{"compound": "the reaction CHCHCHCHCHO* + O* → CHCHCHCHCO* + OH* on Pt(111)", "method": "RPBE//rev-vdW-DF2", "remark": "not checked against measurements", "reaction energy with each species adsorbed separately [eV]": -0.48}
{"compound": "a-In–Ga–Zn–O with cation ratio In:Ga:Zn = 1:4:1", "system": "O atom (bonded to 1 In, 2 Ga and 1 Zn; 2.57 Å from the defect) at an O vacancy holding one H (charge +1; as H on metal; the missing O was bonded to 1 In, 2 Ga and 1 Zn; nearest metals Ga at 1.8 Å, Zn at 2.1 Å, Ga at 2.3 Å, In at 2.4 Å and Ga at 3.5 Å)", "method": "r2SCAN", "remark": "not checked against measurements; a learned potential made the glass; without the cell's charged background, about 0.2 eV higher per unit of positive charge; with the core hole its sign may differ", "initial-state O 1s binding energy relative to the average for oxygen in the defect-free film [eV]": 0.83, "initial-state contribution to the O 1s binding energy shift, referenced to the same atom with no defect present [eV]": 0.36}
{"compound": "initially bare GaN(10-10), after replacing 1.0 N per nm² by 3 Br each", "system": "removal of one surface atom as GaBr3(g), 0.99 nm² cell", "method": "rev-vdW-DF2//r2SCAN+rVV10", "remark": "not checked against measurements; an upper bound", "energy of removal at the most favourable site found, using surface ligands where any are needed [eV]": 4.73}
{"compound": "amorphous gallium-zinc oxide (1:2 Ga:Zn)", "system": "O atom (bonded to 2 Ga and 1 Zn; 3.54 Å from the defect) at an O vacancy (charge +2; the missing O was bonded to 4 Zn; nearest metals Zn at 1.9 Å, Zn at 2.1 Å, Zn at 2.4 Å, Zn at 3.0 Å and Zn at 3.3 Å)", "method": "HSE06 on r2SCAN geometries", "remark": "such values missed their lab check; a learned potential made the glass", "¹⁷O C_Q [MHz]": 4.54}
{"compound": "ZnInGaO4", "space_group": "R3m", "system": "strontium atom occupying a gallium lattice site (SrGa)", "method": "HSE06", "remark": "a charge may not be stable; the carriers may be the host's own; the host's gap may be too narrow; not checked against measurements", "(+/0) defect level above the top of the valence band [eV]": 0.54, "(+/0) defect level below the bottom of the conduction band [eV]": 2.52}
{"compound": "Si2H6 adsorbed on F-precovered Mo(321) with 10.8 F atoms per nm²", "system": "1.11 nm² cell", "method": "r2SCAN+rVV10//rev-vdW-DF2", "remark": "the same calculation in rev-vdW-DF2 missed its lab check on clean surfaces; an adsorbate has partly split; an adsorbed state may be short-lived; it may split as it lands", "E_ads (negative if bound) [eV]": -1.61, "change in adsorbate binding energy from the clean surface (positive = weakened, negative = strengthened) [eV]": 1.56}
{"compound": "α-cristobalite SiO2(101) with 4.9 single silanols per nm²", "system": "C atom (in C2H5OSb; bonded to 3 H and C) of the adsorbed product of the step O-Sb(OEt)2* + H → O-Sb(OEt)* + EtOH (earlier: Sb(OEt)3 binds at O-H and loses OEt as EtOH), coverage 0.61 per nm²", "method": "HSE06 ΔSCF on r2SCAN+rVV10 geometries", "remark": "its lab check passed, but had no case like this; the product may have lower forms; less sure, as electrons probably drifted into a level that the hole pulls down", "binding energy Eb of the carbon 1s level with respect to the vacuum level of the surface without adsorbates (calibrated to one measured line) [eV]": 289.93}
{"compound": "amorphous Ga-Zn oxide (Ga:Zn = 1:1)", "system": "O atom (neighbours Ga at 1.84 Å (which has 3 O), Ga at 1.84 Å (4 O), Zn at 2.03 Å (4 O); 3.35 Å from the defect) at an O vacancy holding one H (charge 0; as H on metal; the missing O was bonded to 3 Ga; nearest metals Ga at 1.6 Å, Ga at 2.0 Å, Ga at 2.1 Å, Zn at 3.2 Å and Zn at 3.3 Å)", "method": "r2SCAN", "remark": "not checked against measurements; a learned potential made the glass; it may ionize in a larger cell; this form is never the stable one in HSE06", "¹⁷O isotropic hyperfine coupling constant [MHz]": -69.8, "principal value of A(¹⁷O) with the smallest magnitude [MHz]": -57.9, "intermediate-magnitude principal value of the ¹⁷O hyperfine tensor [MHz]": -58.2, "oxygen-17 principal hyperfine parameter A of largest magnitude [MHz]": -93.1}
{"compound": "substitutional Si on the Zr site in amorphous Ru50Zr50", "system": "mean over sites", "method": "r2SCAN", "remark": "this method missed its lab check; a learned potential made the glass; only 1 site gave a value; sites were chosen for an easy hop of the host's atom", "difference in vacancy-mediated diffusion activation energy from Zr self-diffusion, taken as barrier difference less vacancy binding energy [eV]": -0.09}
{"compound": "HCHO/Ru(0001) with 2.5 acac nm⁻² preadsorbed", "system": "1.59 nm² cell, acac: acetylacetonate", "method": "optB88-vdW//rev-vdW-DF2", "remark": "the same calculation in rev-vdW-DF2 missed its lab check on clean surfaces", "E_ads (negative if bound) [eV]": -1.27}
{"compound": "capacitor at V = 0 (film: wurtzite Al0.67Sc0.33N (0001), both electrodes: RhAl (001) with Rh termination)", "system": "8 cation planes thick, ordered alloy with zigzag chains of the rarer cation, CsCl-type RhAl strained to fit the film, abrupt single-domain model, polarized from bottom to top, with one N moved from the film's outermost layer into the electrode at the bottom interface, one per 83 Å², neutral cell, planes counted from the interface that the polarization points away from", "method": "r2SCAN+rVV10", "remark": "not checked against measurements; the electrode is strained by up to 5.3%", "layer-resolved density of states at EF for cation layer 7 [per eV per cation]": 0.014, "layer-resolved density of states at EF for cation layer 8 [per eV per cation]": 0.037}
{"compound": "O_i near the a-Al2O3/a-In3GaZn2O8 interface", "system": "2.9 Å into the amorphous Al2O3 from interface 2, bonded to 2 Al + 1 In at charge +2, bonded to 2 Al + 1 Zn at charge -2", "method": "TASK", "remark": "one site in one model; the defect moves or rebonds away from this site; its depth differs with its charge; the same calculation in HSE06 missed its lab check", "effective correlation energy U for defect charge q = 0 [eV]": 0.96}